Within r2SCAN+rVV10//rev-vdW-DF2, the dissociation step EtC5H5(ad) → EtC5H4(ad) + H(ad) on the Ru(10-11) facet (EtCpH: 1-ethylcyclopentadiene) (remark: not checked against measurements) is found to have an energy of reaction with all species adsorbed separately of -0.69 eV.